An O atom (neighbours In at 2.18 Å (which has 5 O), In at 2.23 Å (4 O), In at 2.23 Å (5 O), In at 2.25 Å (6 O); 2.77 Å from the defect) at an O vacancy holding one H (charge 0; as H on metal; the missing O was bonded to 2 In and 1 Zn; nearest metals In at 1.9 Å, In at 2.1 Å, Zn at 2.1 Å, Ga at 3.3 Å and Zn at 3.4 Å) in amorphous InGaZnO4 (cooled at 3 K/ps) was studied in HSE06 on r2SCAN geometries (remark: not checked against measurements; a learned potential made the glass; it may ionize in a larger cell; this form is never the stable one in HSE06), where its isotropic ¹⁷O hyperfine constant a_iso equals -157 MHz, its oxygen-17 principal hyperfine parameter A of smallest magnitude equals -142 MHz, its intermediate-magnitude principal component of the oxygen-17 hyperfine interaction equals -144 MHz and its principal value of A(¹⁷O) with the largest magnitude equals -187 MHz.